{"compound": "AlB₃N₃Sb", "space_group": "P3m1, no. 156", "method": "DFT-LDA", "formation energy from the elements [eV atom⁻¹]": -0.73}